LaTi$_{3}$O$_{7}$ (P2$_{1}$/m), chlorine atom occupying an oxygen lattice site (site 5 of 7), 1 in 28 / r2SCAN+D3(BJ) (remark: doubtful: a missing or small moment may come from starting with too little spin, or none) / electronic DOS in a window of about ±0.4 eV centered on the Fermi energy 0.381 states/eV per atom
TaWGe$_{2}$Si$_{2}$ (P4/mmm), neutral germanium on the tungsten site, 24-atom cell / DFT-r2SCAN / electronic DOS in a window of about ±0.4 eV centered on the Fermi energy 0.293 states/eV per atom
Mg3Au2In (Pmc21), Zn substituting for In, 1 in 4 / DFT-r2SCAN / electronic DOS in a window of about ±0.4 eV centered on the Fermi energy 0.283 states/eV per atom
Ca8BiSb5 (I-4) / DFT-PBEsol / electronic DOS in a window of about ±0.4 eV centered on the Fermi energy 0.593 states/eV per atom